HSE06 on r2SCAN geometries run on a-InGaZnO4 (cooling rate 270 K/ps), H atom (neighbours Ga at 1.79 Å (which has 5 O), In at 1.97 Å (5 O); nearest O at 2.45 and 2.56 Å) at an O vacancy holding one H (charge 0; as H on metal; the missing O was bonded to 2 In and 1 Ga; nearest metals In at 2.0 Å, Zn at 2.2 Å, Zn at 2.6 Å, Zn at 2.7 Å and Ga at 2.9 Å) (remark: a learned potential made the glass; it may ionize in a larger cell) finished: s-channel spin population in the atom's projector augmented-wave sphere = 0.007 electrons